Calculated properties

formula & space group & system & method & result \\
\hline
ThB12 & Fm-3m & (001) surface, 7.6 Å film & r2SCAN+SOC & surface energy 3.66 J/m2 \\
In2SbAs & P-4m2 & - & revPBE & volume 33.8 Å³/atom \\